1. Mg2ZnO3 [#131], Li_Zn center, 1 in 4: DD-r2SCANH calculated largest gap near E_F 4.037 eV, calculated energy gap between occupied and unoccupied states 0.000 eV, M_tot per cell 1 μB, maximum local spin moment 0.175 μB
2. Th3N4 [#166], N_i^{0} center, 28-atom cell, N-rich: r2SCAN+rVV10 (remark: doubtful: it includes the strain energy of another functional's geometry) defect formation energy 1.96 eV